{"formula": "NbC", "sg": "Fm-3m", "case": "F at a vacancy trap on the C sublattice, F coordinated by 6 Nb and 12 C", "xc": "r²SCAN", "shortest F-Nb distance [Å]": 2.47, "shortest F-C distance [Å]": 3.17, "distance of F from the nearest ideal C site (a vacated one) [Å]": 0.00}
{"formula": "α-cristobalite SiO2(101) slab bearing 4.9 single silanols (≡Si-OH) per square nanometer of surface", "case": "band of the symmetric C-H stretch of CH3 bonded to C (2 modes per cell) at the reacting site after the step O-H* + Hf(MeCp)2Me(OMe) → O-Hf(MeCp)2Me* + MeOH, cell area 1.6 nm²", "xc": "GGA-PBEsol", "remark": "such values missed their lab check in r2SCAN+rVV10; the product may have lower forms", "harmonic wavenumber (intensity-weighted mean) [cm-1]": 2949}
{"formula": "Os", "sg": "P6_3/mmc", "case": "Pd solute", "xc": "r²SCAN", "remark": "this method missed its lab check on differences between solutes", "equilibrium activation energy of diffusion by vacancies, from its most stable site [eV]": 6.07}
{"formula": "diamond-cubic Ge", "sg": "Fd-3m", "case": "Al on Ge's site next to interstitial H, at the measured lattice, charge 0, Cs symmetry, local vibrational mode: the 2nd highest of 5, a bend or wag of H across its bonds to Ge and Al", "xc": "r²SCAN", "remark": "the cell may be too small; less sure, as it changed much with one k-point", "share of the mode's kinetic energy (on the defect's H)": 0.85, "share of the mode's kinetic energy (on the defect's Al)": 0.10, "share of the mode's kinetic energy (on a Ge 1.59 Å from the defect's H)": 0.04, "angle of the motion from a ⟨111⟩ direction (for the defect's H) [degrees]": 22}
{"formula": "clean amorphous HfO2 surface", "case": "surface O atom (bonded to H and 2 Hf; 0.4 Å below the adsorbate-free surface's top heavy atom) beside reacted HF (split into F (on Hf) and H (on O)), adsorption density 0.84 nm⁻²", "xc": "PBEsol ΔSCF on r2SCAN+rVV10 geometries", "remark": "its lab check passed, but had no case like this; one small patch, and a learned potential made the glass; other products may be lower", "core-level O 1s binding energy (from the vacuum level of the adsorbate-free surface, calibrated to one measured line) [eV]": 537.33, "core-level O 1s binding-energy shift (relative to the substrate's own line) [eV]": 1.56}
{"formula": "Al(C2H5)3 adsorbed on Al/Co-terminated CoAl(110) precovered with 4.4 CO per nm²", "case": "0.91 nm² cell", "xc": "rev-vdW-DF2", "remark": "this method missed its lab check on clean surfaces; a bond is so stretched that an adsorbate may be little more than its pieces; a pose with a barely broken bond is lower; an adsorbed state may be short-lived; it may split as it lands", "adsorption energy (negative if bound) [eV]": -1.45, "change in adsorption energy from the clean surface (positive if weaker) [eV]": 0.24}
{"formula": "amorphous gallium-zinc oxide (5:1 Ga:Zn)", "case": "O atom (bonded to 3 Ga and 1 Zn at 1.85 to 2.45 Å), sample 3, generated by quenching, no defect introduced", "xc": "r2SCAN with semicore states", "remark": "such values missed their lab check; a learned potential made the glass", "quadrupole coupling C_Q of ¹⁷O [MHz]": 3.96}
{"formula": "corundum (Al2O3)", "case": "hafnium-on-aluminum substitution paired with a chlorine-on-oxygen substitution, charge +1, spin 1/2, about C1 symmetry, nucleus: Al with 6 O at 1.81 to 1.99 Å, 3.19 Å from the atom with the most spin", "xc": "r2SCAN on HSE06 geometries", "quadrupole coupling eQVzz/h of ²⁷Al [MHz]": -3.70, "net spin on the atom (in its Voronoi cell) [electrons]": 0.005}
{"formula": "gas-phase dissociative ionization e⁻ + SnCl3(NMe2) → SnCl2(NMe2)⁺ + Cl + 2 e⁻", "xc": "CCSD(T)//ωB97X-D3(BJ)", "remark": "not checked against measurements", "thermochemical threshold energy at 0 K [eV]": 11.24}
{"formula": "alpha-quartz GeO2", "sg": "P3121", "case": "vacancy of Ge next to a vacancy of O, charge -2, atom: O with 1 Ge at 1.68 Å, 2.0 Å from the defect", "xc": "PBEsol ΔSCF on r2SCAN geometries", "remark": "such values missed their lab check; an unsure alignment", "core-level O 1s binding-energy shift (relative to the perfect crystal) [eV]": -3.59}
{"formula": "surface-fluorinated β-Ga2O3(010), 11.6 F nm⁻²", "case": "ligand transfer F* + TiCl4 → Cl* + TiFCl3, which hands Cl to a top Ga atom (originally bonded to 3 F and 2 O; already with 2 Cl in place of as many F), 1.37 nm² surface cell", "xc": "rev-vdW-DF2//r2SCAN+rVV10", "remark": "not checked against measurements; the ligand ends on another atom; the surface is metastable, as it has a lower form", "reaction energy (from the most strongly bound state found to the separated products) [eV]": 0.96}
{"formula": "amorphous InGaZnO4 with a low mass density of 5.24 g cm⁻³", "case": "O atom (neighbours Ga at 1.81 Å (which has 4 O), Ga at 1.85 Å (4 O), In at 2.08 Å (5 O)), defect-free, melt-quenched sample 5, broadened by 1 eV, energy scale aligned to the experimental peak of ZnO", "xc": "LAK with a full core hole on r2SCAN geometries", "remark": "not checked against measurements; a learned potential made the glass", "peak cross-section of the O K-edge absorption (1st of 3 peaks) [Mb]": 1.09, "peak cross-section of the O K-edge absorption (2nd of 3 peaks) [Mb]": 1.07, "peak cross-section of the O K-edge absorption (3rd of 3 peaks) [Mb]": 0.38}
{"formula": "cleavage of the Ti-N bond by aqueous Cl⁻ in the Ti(OH)3-NHTi(OH)3 cluster model of an oxidized Ti nitride surface", "case": "3 additional explicit water molecules, 1 M etchant, pathway in which the metal first binds the incoming group", "xc": "ωB97M-V/SMD//B3LYP-D4", "remark": "this method missed its lab check; the change with temperature is unreliable; the metal has fewer neighbors than in many solids, so may react far more easily than its film; the metal may hold too few waters; ωB97M-V's barriers on metals are below measured ones; forms with a further bridge, which can be much lower, were left out", "Gibbs energy barrier at 80 °C (largest rise from the reactants or any minimum reached first) [kJ/mol]": 32.1, "log10 of the Eyring rate per bond in s⁻¹ (80 °C, 1 mol/L of etchant)": 8.1}
{"formula": "aqueous-phase reaction Si(CH2CH2CF3)(OH)2-OSiH3 + HF breaking the Si-O bond (cluster model of a low-k film or silane monolayer)", "case": "1 M etchant, 3 more waters treated explicitly, associative channel", "xc": "ωB97M-V/SMD//B3LYP-D4", "remark": "this method missed its lab check; the change with temperature is unreliable", "Gibbs energy barrier at 80 °C (largest rise from the reactants or any minimum reached first) [kJ/mol]": 73.0, "log10 of the Eyring rate per bond in s⁻¹ (80 °C, 1 mol/L of etchant)": 2.1}
{"formula": "a single W adatom at a B step (with a triangular microfacet) of Ir(111)", "xc": "r2SCAN+rVV10", "remark": "this method missed its lab check on metal adatoms; the program warned about an electronic state; one such structure, met by chance", "adsorption energy from the free atom, once it has entered or rearranged the surface [eV]": -8.123}
{"formula": "SiO2 on (001) silicon", "case": "O atom (bonded to 2 Si at 1.61 to 1.64 Å with an angle of 134°; 3.1 Å from the defect's centre; 0.3 Å into the amorphous SiO2 from the interface) at a Si dangling bond (backed by three O) with added OH (charge 0; 2.6 Å into the amorphous SiO2 from the interface) in a stack", "xc": "HSE", "remark": "one small model of the interface", "intrinsic-atomic-orbital (IAO) charge of O (ground state) [e]": -0.92}
{"formula": "amorphous indium-gallium oxide (1:5 In:Ga)", "case": "O atom (neighbours Ga at 1.86 Å (which has 5 O), Ga at 1.89 Å (3 O), In at 2.11 Å (5 O); 2.44 Å from the defect) at an O vacancy (charge 0; the missing O was bonded to 3 Ga; nearest metals Ga at 1.4 Å, Ga at 1.6 Å, Ga at 2.8 Å, Ga at 3.2 Å and Ga at 3.4 Å), spectral broadening 1 eV, measured ZnO peak used as the energy calibration standard", "xc": "LAK with a full core hole on r2SCAN geometries", "remark": "not checked against measurements; a learned potential made the glass", "peak cross-section of the O K-edge absorption (1st of 2 peaks) [Mb]": 1.12, "peak cross-section of the O K-edge absorption (2nd of 2 peaks) [Mb]": 0.67}
{"formula": "amorphous indium-zinc oxide (2:1 In:Zn)", "case": "O atom (bonded to 3 In and 1 Zn at 1.90 to 2.40 Å), sample 7, generated by quenching, no defect introduced", "xc": "r2SCAN with semicore states", "remark": "such values missed their lab check; a learned potential made the glass", "quadrupole coupling C_Q of ¹⁷O [MHz]": 0.82}
{"formula": "Ru2Al3", "sg": "I4/mmm", "case": "palladium diffusion by exchange with a vacancy, Pd substituting for Al together with an Al vacancy as the initial state, whose lowest-energy solute-vacancy complex places Pd on an Ru site", "xc": "r²SCAN", "remark": "not checked against measurements; an upper bound; activation energies built on it missed their lab check", "migration barrier (within the (001) plane) [eV]": 1.44, "upper bound on the migration barrier (in all three dimensions) [eV]": 3.05, "top of the highest hop in which the guest moves (above the lowest guest-vacancy pair) [eV]": 0.51}
{"formula": "amorphous indium-gallium oxide (2:1 In:Ga)", "case": "In atom (bonded to 6 O; 3.84 Å from the defect) at an O vacancy holding one H (charge -1; as H on metal; the missing O was bonded to 3 In and 1 Ga; nearest metals In at 1.9 Å, Ga at 2.1 Å, In at 2.1 Å, In at 2.6 Å and In at 3.3 Å)", "xc": "LAK on r2SCAN geometries", "remark": "such values missed their lab check, which had only other elements; a learned potential made the glass; the structure isn't a minimum in HSE06; it may ionize in a larger cell; metals trap two of the electrons, and in HSE06 such forms are almost never as stable as charge +1", "quadrupole coupling C_Q of ¹¹⁵In [MHz]": 244}
{"formula": "V_Si near the interface of SiO2 on a strain-relaxed Si0.25Ge0.75(001) substrate", "case": "1.0 Å into the Si0.25Ge0.75 from interface 1, at a site bonded to 1 Ge + 1 O + 2 Si", "xc": "HSE", "remark": "one site in one model; shallow levels aren't counted; a nearby site is lower; a lower state of another sort isn't counted; includes a wider rearrangement of the stack; its rebonding leaves an atom further out short of a bond", "stable charge with the Fermi level at the VBM of Si0.25Ge0.75 [e]": 0.00, "stable charge with the Fermi level at the CBM of Si0.25Ge0.75 [e]": -2}
{"formula": "pristine tungsten (100) surface", "case": "one impact of a neutral 25 eV He atom, projectile launched perpendicular to the surface, aimed to miss one top-layer tungsten atom by 1.18 Å and another by 1.79 Å, 0 K target, depths taken from the highest host atom, negative above it", "xc": "r2SCAN molecular dynamics", "remark": "one trajectory, not a mean", "kinetic energy of the projectile (at 212.7 fs) [eV]": 7.02}
{"formula": "(100)-oriented Si0.5Ge0.5 with a 2×1 surface whose dimer atoms each carry one H", "case": "etch step (*Ge)(*Si)(*SiH)Ge(OH) + H2O(g) → (*Si)(*SiH)Ge(OH)2 + *GeH (H2O breaking the Ge-Ge back bond), at the reacting Ge, whose initial neighbours O, Si, Si and Ge sit at 1.81, 2.40, 2.47 and 2.45 Å, with cleavage of the 2.45 Å bond, lateral cell area 1.22 nm²", "xc": "r2SCAN+rVV10", "remark": "one random arrangement of the alloy", "zero-point correction to the activation barrier (from the adsorbed state) [eV]": -0.12, "zero-point correction to the transition-state energy (relative to the separated reactants) [eV]": -0.05, "zero-point correction to the adsorption energy before reaction [eV]": 0.07, "zero-point correction to the reaction energy (from the separated reactants to the product) [eV]": 0.00}
{"formula": "SiH3CH3 adsorbate on Si-terminated NiSi2(111) bearing 9.5 Cl atoms nm⁻²", "case": "surface cell area 1.15 nm²", "xc": "RPBE//rev-vdW-DF2", "remark": "the same calculation in rev-vdW-DF2 missed its lab check on clean surfaces; the surface itself rearranges", "adsorption energy (negative if bound) [eV]": 0.12, "change in adsorption energy from the clean surface (positive if weaker) [eV]": -0.02}
{"formula": "pristine (110) face of RuO2", "case": "ordered monolayer of the thiol C8H18S (R-SH → RS* + H*, R = octyl, H* on a surface anion)", "xc": "rev-vdW-DF2", "remark": "not checked against measurements; r2SCAN+rVV10's magnetism here may be an artefact; a small difference, which magnifies errors; at one density or more, without spin, though the layer may be magnetic", "reaction energy per added molecule (on going from 2.55 to 3.40 per nm², negative if favourable) [eV]": -1.9}
{"formula": "Co", "sg": "Fm-3m", "case": "interstitial phosphorus atom, spin-polarized (FM), other low-energy site, CN(P–Co) = 6, host Co shifted off ideal sites, 1.32 Å to the nearest ideal Co site", "xc": "r2SCAN on rescaled RPBE geometries", "remark": "not checked against measurements; this functional tends to overestimate metals' moments", "relative energy (above RPBE's most stable site, which has P next to 6 Co; without zero-point energy) [eV]": 0.02}
{"formula": "gas-phase loss of pyridine from Pt(CO)2(py)", "case": "py: pyridine", "xc": "ωB97M-V//ωB97X-D3(BJ)", "remark": "not checked against measurements", "bond dissociation energy at 0 K [eV]": 0.57}
{"formula": "Ge-Ge bond cleavage by F⁻ in the germanium cluster model Ge(GeH3)(OH)2-GeH3 in water", "case": "1 M etchant, 6 more waters treated explicitly, associative channel", "xc": "ωB97M-V/C-PCM//B3LYP-D4", "remark": "this method missed its lab check", "Gibbs energy of the reactant complex relative to the separated reactants (25 °C) [kJ/mol]": 9.7, "Gibbs energy of the first transition state relative to the separated reactants (Ge-F forms, 25 °C) [kJ/mol]": 30.6, "Gibbs energy of the first intermediate relative to the separated reactants (adduct, 25 °C) [kJ/mol]": 31.5, "Gibbs energy of the second transition state relative to the separated reactants (Ge-Ge breaks, 25 °C) [kJ/mol]": 86.6, "Gibbs energy of the second intermediate relative to the separated reactants (with the bond broken and a new group on the center, 25 °C) [kJ/mol]": 81.6, "Gibbs energy of the third transition state relative to the separated reactants (H transfer, 25 °C) [kJ/mol]": 98.1}
{"formula": "interfacial Zr in the Rh(111)/Si3N4(0001) coincidence interface (beta polymorph of Si3N4)", "case": "areal solute density 1/1.56 nm⁻², commensurate 25:3 surface cells, θ = 30°, ε(Si3N4) = 2%, 2%", "xc": "RPBE", "remark": "the same calculation in r2SCAN missed its lab check; an idealized interface, with no sites tried inside the Si3N4; the fracture surfaces are metastable", "Rice-Wang change in the work of separation per solute atom (negative if embrittling) (solute on the Rh fracture surface) [eV]": 0.54}
{"formula": "amorphous gallium-zinc oxide (2:1 Ga:Zn)", "case": "Zn atom (bonded to 4 O and 1 H; to 4 O without the defect; 2.11 Å from the defect) at interstitial H (charge -1; as H on metal; nearest metals Ga at 1.6 Å, Zn at 2.1 Å, Ga at 2.3 Å, Ga at 2.9 Å and Ga at 3.1 Å)", "xc": "HSE06 on r2SCAN geometries", "remark": "such values missed their lab check; a learned potential made the glass; usually not the lowest form at this charge; includes a lasting rearrangement of the glass", "quadrupole coupling C_Q of ⁶⁷Zn [MHz]": -24.4}
{"formula": "AlH(CH3)2I* → AlH(CH3)2* + I*, Al/Cu-terminated θ-CuAl2(101)", "xc": "harmonic transition-state theory on RPBE//rev-vdW-DF2", "remark": "a bond is so stretched that an adsorbate may be little more than its pieces; the barrier may be far too high, as the path may not begin at the reactant's lowest pose", "log10 of the forward rate constant in s⁻¹ (200 °C)": 8.8, "log10 of the forward rate constant in s⁻¹ (300 °C)": 9.5, "log10 of the forward rate constant in s⁻¹ (400 °C)": 9.9}
{"formula": "Pt(111)/wz-Al0.67Sc0.33N(0001)/Pt(111) heterostructure under short-circuit conditions", "case": "8 cation planes thick, ordered alloy with zigzag chains of the rarer cation, fcc Pt strained to fit the film, abrupt single-domain model, with W in place of the metal of the electrode's first plane at its top interface, polarized toward the top interface, at the interface that the polarization points toward", "xc": "r2SCAN+rVV10", "remark": "not checked against measurements; an electrode reconstructed", "distance from the film's outermost cations to the electrode's first plane [Å]": 2.64, "buckling of the electrode's first plane [Å]": 0.20, "Bader charge of the nearer half of the electrode [e/nm²]": -3.00, "mean Bader charge of the film's outermost N [e]": -2.21, "greatest height of the film's N beyond its outermost cations [Å]": -0.49}